| compound | space group | system | functional | remark | result |
|---|---|---|---|---|---|
| clean AlN(10-10) surface | - | ordered monolayer of the carboxylic acid C8H8O2 (R-COOH → RCOO* + H*, R = benzyl, H* on a surface anion), 3.24 molecules per nm², 1 per cell | rev-vdW-DF2 | - | average number of bonds anchoring the adsorbate to the surface 2 per molecule; mean O_ads–Al_surf bond length 1.88 Å |
| h-boron nitride | - | Be_B-Si_B, at the measured lattice, charge +1, spin 1/2, about C1 symmetry, nucleus: Si with 4 N at 1.63 to 1.99 Å, part of the defect, 4.06 Å from the atom with the most spin | DD-PBE0 on HSE06 geometries | the isotropic part lacks core polarization | isotropic hyperfine constant a(²⁹Si) 1.72 MHz; axial component b of the ²⁹Si hyperfine tensor (A∥ = a + 2b) -0.21 MHz |
| amorphous gallium-zinc oxide (5:1 Ga:Zn) | - | Ga atom (bonded to 6 O; 3.55 Å from the defect) at interstitial H (charge +1; as a hydroxyl; nearest metals Ga at 2.5 Å, Ga at 2.6 Å, Ga at 3.1 Å, Ga at 3.4 Å and Ga at 3.5 Å) | LAK on r2SCAN geometries | such values missed their lab check; a learned potential made the glass; the sign means little, as η is near 1 | NQCC C_Q for Ga-71 6.5 MHz |
| thermal ALD of TiSi2 on Si-terminated C49-TiSi2(021) (axes a < c < b) using Ti(CH3)Cl3, Si2Cl6 and H2 dosed in that order | - | doses: 10 Pa for 2 s then 100 Pa for 10 s then 100 Pa for 10 s, with 5 s purges | a mean-field microkinetic model on r2SCAN+rVV10//rev-vdW-DF2 (worse than guessing on published processes) | this model missed its lab check; the model has no sink for the precursor's carbon, so any that stays limits growth; no growth of TiSi2, with solid SiC favoured; that may be false, as this functional puts deposition too far uphill | net Si deposition per ALD cycle at 300 °C 0.00 atoms/nm²; net Ti deposition per ALD cycle at 300 °C 0.00 atoms/nm²; net Si deposition per ALD cycle at 400 °C 0.00 atoms/nm²; net Ti deposition per ALD cycle at 400 °C 0.00 atoms/nm² |
| a single Zr adatom at a close-packed step of V(110) | - | - | DFT-PBEsol | - | energy change for attachment to the step from the lower terrace, relative to the terrace site -1.029 eV |
| hexagonal La2O3 | P-3m1 | Hf on La's site next to a vacancy of O, charge -3, spin 1, on the O site with 4 La at a mean 2.39 Å, about Cs symmetry, nucleus: Hf with 3 O at 2.04 Å, part of the defect, 3.44 Å from the atom with the most spin | hybrid DFT (HSE06) | the ground state is unsure | N↑ − N↓ in the atom's Voronoi cell 0.104 electrons; local s-channel spin population (PAW-sphere projection) -0.004 electrons; p-projected spin magnetization within the atom's PAW sphere 0.004 electrons; Nd↑ − Nd↓ in the atom's PAW sphere 0.046 electrons |
| monoclinic zirconia | #14 | Si_Zr-O_i, charge -1, spin 1/2, about C1 symmetry, nucleus: Zr with 7 O at 2.08 to 2.21 Å, 3.28 Å from the atom with the most spin | PBEsol on HSE06 geometries | this charge is never the stable one; the isotropic part is numerically unsure by about 3 MHz; the isotropic part lacks core polarization | isotropic component of the ⁹¹Zr hyperfine tensor 5.05 MHz |
| gaseous Ga(OAc)3 | - | name: tris(acetato)gallium | binary-encounter-Bethe (BEB) theory on Hartree-Fock orbitals with an ωB97M-V threshold | this method missed its lab check | total electron ionization (EI) cross-section maximum 22.3 Å² |